Calculated properties

When amorphous SiO2/predominantly crystalline HfO2 with an oxide layer of 75% calcium and 25% zirconium is calculated with r2SCAN with HSE06's opening (remark: a learned potential made the glass), the computed slab gap is 4.996 eV.
We ran r2SCAN+rVV10 with HSE06 band edges on trigonal Te (10-10) with a tetragonal LaCuOS (101) overlayer and found that its valence offset (film less substrate) is -0.01 eV and its conduction offset (film less substrate) is 2.43 eV.